Simulation summary

Na2ZnO2 [P21/c, No. 14]; r2SCAN's bands fitted to HSE06's (with spin-orbit coupling); energy gap Eg of the band structure used, at the HSE06+SOC level: 3.09 eV
Bi2SeS2 [R-3m, No. 166]; r2SCAN's bands fitted to HSE06's (with spin-orbit coupling); energy gap Eg of the band structure used, at the HSE06+SOC level: 0.68 eV
SrTa8O14 [Pbam, No. 55]; r2SCAN's bands fitted to HSE06's (with spin-orbit coupling); energy gap Eg of the band structure used, at the HSE06+SOC level: 1.02 eV
ZrSiO3 [R-3, No. 148]; r2SCAN's bands fitted to HSE06's (with spin-orbit coupling); energy gap Eg of the band structure used, at the HSE06+SOC level: 2.36 eV